## YKF<sub>2</sub>I<sub>2</sub> (space group R3m)
PBE+D3(BJ) results
remark: without LO-TO splitting
highest optical phonon frequency at Γ: 500 cm^-1

## GaB2N2P (space group Amm2), on the lattice of AlB2N2P
r2SCAN+rVV10 results
electron effective mass m*: 0.38 m₀

## GaAgOS (space group P3m1), at 2.5 GPa
GGA-PBEsol results
remark: doubtful
⟨v<sub>F</sub>⟩: 2.731 10⁵ m/s

## ordered Sb<sub>2</sub>Se<sub>0.5</sub>Te<sub>2.5</sub> (space group R-3m)
LDA results
formation enthalpy: -0.15 eV/atom